{"formula": "Al1 As1 Ge2 O16 Ti4", "sg": "Pmma, #51", "xc": "r2SCAN+rVV10", "shear modulus G [GPa]": 128, "tensile modulus [GPa]": 325}
{"formula": "Pb6Y2HfSn2Te13", "sg": "P-1", "case": "neutral Pb vacancy", "xc": "r2SCAN+rVV10", "M_tot(with vacancy) − M_tot(pristine) [μB]": 0.00}
{"formula": "Ba2AgInTe4", "sg": "I-42m", "xc": "r2SCAN+rVV10", "shear modulus G [GPa]": 22, "tensile modulus [GPa]": 56}
{"formula": "O3 Pd1 Te1", "sg": "P2_1/m, #11", "case": "(001)-oriented surface", "xc": "r2SCAN+rVV10", "surface formation energy [J/m²]": 0.39}
{"formula": "Ag1 Al1 B16 Mg6 O48 Sn8", "sg": "R-3, #148", "xc": "DD-r2SCANH with spin-orbit coupling", "theoretical bandgap [eV]": 4.60}
{"formula": "Cl2 Hf1 N2 Zr1", "sg": "R3m, #160", "xc": "r2SCAN meta-GGA", "magnetization M [μB per atom]": 0.00}
{"formula": "211 MAX phase Ta2AlC", "case": "neutral V_{Al}", "xc": "r2SCAN meta-GGA", "M_tot(with vacancy) − M_tot(pristine) [μB]": 0.00}
{"formula": "La2Zr3N6", "sg": "C2/m", "xc": "r2SCAN meta-GGA", "crystallographic density Dx [g/cc]": 6.23, "energy above the convex hull of competing phases [meV atom⁻¹]": 72, "cohesive energy (E_coh) [eV per atom]": 6.56}